## wurtzite InSb
r²SCAN results
remark: doubtful: the gap is so narrow that the bands may be crossed or inverted
computed band gap: 0.05 eV
experiment: InSb (sphalerite, F-43m): band gap = 0.17 eV (300 K, direct)